Q: What does r2SCAN meta-GGA give for NiLuH4 (Cmcm, orthorhombic)?
A: The average Bader volume of Lu is 13.1 Å3, the average Bader volume of Ni is 11.4 Å3 and the average Bader volume of H is 5.4 Å3.